Calculated properties

| Formula | Space group | System | Theory | Result |
|---|---|---|---|---|
| Ga₂AlAs₂Sb | P3m1, no. 156 | +1.5% uniaxial strain along [11-20], other dimensions held | r2SCAN meta-GGA | average nearest-neighbor distance 2.492 Å; smallest first-neighbour distance of gallium 2.454 Å; longest center-to-vertex distance in the Ga coordination polyhedron 2.593 Å |
| TiNbO₄ | Cmmm, no. 65 | -2.25% uniaxial strain along [100], other dimensions held | DFT (PBEsol) | average nearest-neighbor distance 1.961 Å; smallest first-neighbour distance of niobium 1.972 Å; longest center-to-vertex distance in the Nb coordination polyhedron 2.034 Å |
| ordered PbTe₀.₅S₀.₅ | R3̄m, no. 166 | +2% uniaxial strain along [11-20], other dimensions held | DFT (PBEsol) | average nearest-neighbor distance 3.024 Å; smallest first-neighbour distance of lead 2.967 Å; longest center-to-vertex distance in the Pb coordination polyhedron 3.215 Å |
| Co₃PdSi₄ | R3, no. 146 | on the lattice of Co3NiSi4 | DFT (PBEsol) | average nearest-neighbor distance 2.294 Å; average Pd-site bond length (13 nearest neighbors) 2.541 Å |
| rhenium ditelluride | - | two-dimensional crystal | DFT (PBEsol) | average nearest-neighbor distance 2.676 Å; vertical distance between the top and bottom atoms 3.288 Å; a-axis lattice constant 3.657 Å; average Re-site bond length (6 nearest neighbors) 2.676 Å |
| Mg5Zn2O7 | R-3m | -2.25% uniaxial strain along [11-20], other dimensions held | DFT (PBEsol) | average nearest-neighbor distance 2.083 Å; smallest first-neighbour distance of magnesium 2.073 Å; longest center-to-vertex distance in the Mg coordination polyhedron 2.112 Å |
| silver telluride | Fm3̄m, no. 225 | on the lattice of K2Te | DFT (PBE) | average nearest-neighbor distance 3.567 Å; average Ag-site bond length (4 nearest neighbors) 3.567 Å |
| ZrHf₂S₆ | - | two-dimensional crystal | DFT (PBEsol) | average nearest-neighbor distance 2.533 Å; vertical distance between the top and bottom atoms 2.903 Å; a-axis lattice constant 3.609 Å; lattice parameter b 18.75 Å; average Hf-site bond length (6 nearest neighbors) 2.533 Å |
| Al₃P₂As | Imm2, no. 44 | on the lattice of Ga3P2As | DFT (PBEsol) | average nearest-neighbor distance 2.370 Å; average Al-site bond length (4 nearest neighbors) 2.386 Å |
| NiPtCd₂Al₈ | P2/m, no. 10 | +1.5% biaxial strain in the (001) plane, other dimensions held | DFT (PBEsol) | average nearest-neighbor distance 2.489 Å; smallest first-neighbour distance of platinum 2.469 Å; longest center-to-vertex distance in the Pt coordination polyhedron 2.617 Å |
| Y₂CuO₄ | I4/mmm, no. 139 | on the lattice of Y2AuO4 | DFT (PBEsol) | average nearest-neighbor distance 2.174 Å; average Cu-site bond length (4 nearest neighbors) 2.017 Å |
| tungsten mononitride | P6̄m2, no. 187 | on the lattice of WC | DFT (PBE) | average nearest-neighbor distance 2.209 Å; average N-site bond length (6 nearest neighbors) 2.209 Å |
| ZrPtS₂Se₂ | P3m1, no. 156 | +0.75% shear strain between [0001] and [1-100] | PBE+D3(BJ) | average nearest-neighbor distance 2.535 Å; smallest first-neighbour distance of platinum 2.505 Å; longest center-to-vertex distance in the Pt coordination polyhedron 2.509 Å |
| ordered W₀.₇₅Mo₀.₂₅Se₁.₂₅Te₀.₇₅ | Pm, no. 6 | +3.6% shear strain between [010] and [001] | PBE+D3(BJ) | average nearest-neighbor distance 2.578 Å; smallest first-neighbour distance of tellurium 2.696 Å; longest center-to-vertex distance in the Te coordination polyhedron 2.713 Å |
| MoGeSi | I4mm, no. 107 | +1.5% uniaxial strain along [001], other dimensions held | DFT (PBEsol) | average nearest-neighbor distance 2.633 Å; smallest first-neighbour distance of molybdenum 2.626 Å; longest center-to-vertex distance in the Mo coordination polyhedron 2.790 Å |
| 1T-CrTe2 | P-3m1 | on the lattice of RhTe2 | rVV10 | average nearest-neighbor distance 2.715 Å; average Cr-site bond length (6 nearest neighbors) 2.715 Å |
| hafnium germanate | Cmmm, no. 65 | +1.5% uniaxial strain along [010], other dimensions held | DFT (PBE) | average nearest-neighbor distance 1.964 Å; smallest first-neighbour distance of germanium 1.919 Å; longest center-to-vertex distance in the Ge coordination polyhedron 1.985 Å |
| m-zirconia | - | +2% uniaxial strain along [010], other dimensions held | DFT (PBEsol) | average nearest-neighbor distance 2.103 Å; smallest first-neighbour distance of oxygen 2.071 Å; longest center-to-vertex distance in the O coordination polyhedron 2.292 Å |
| ScYAl₂O₆ | P3̄m1, no. 164 | +1.6% biaxial strain in the (11-20) plane, other dimensions held | DFT (PBEsol) | average nearest-neighbor distance 1.944 Å; smallest first-neighbour distance of oxygen 1.859 Å; longest center-to-vertex distance in the O coordination polyhedron 1.947 Å |
| NaSbBr₂Cl₂ | Pm, no. 6 | +3% biaxial strain in the (100) plane, other dimensions held | PBE+D3(BJ) | average nearest-neighbor distance 2.744 Å; smallest first-neighbour distance of chlorine 2.647 Å; longest center-to-vertex distance in the Cl coordination polyhedron 2.981 Å |
| ZnBi2Te4 | R-3m | on the lattice of MnBi2Te4 | rev-vdW-DF2 | average nearest-neighbor distance 3.001 Å; average Zn-site bond length (6 nearest neighbors) 2.921 Å |
| ordered Ta₀.₇₅Nb₀.₂₅C | Pmmm, no. 47 | +1.5% uniaxial strain along [001], other dimensions held | DFT (PBE) | average nearest-neighbor distance 2.232 Å; smallest first-neighbour distance of tantalum 2.232 Å; longest center-to-vertex distance in the Ta coordination polyhedron 2.267 Å |
| SnHf₃O₈ | P3m1, no. 156 | +1.6% biaxial strain in the (0001) plane, other dimensions held | DFT-LDA | average nearest-neighbor distance 1.936 Å; smallest first-neighbour distance of hafnium 1.926 Å; longest center-to-vertex distance in the Hf coordination polyhedron 1.945 Å |
| ZnO | R-3m | on the lattice of NiO | DFT (PBE) | average nearest-neighbor distance 2.096 Å; average Zn-site bond length (6 nearest neighbors) 2.096 Å |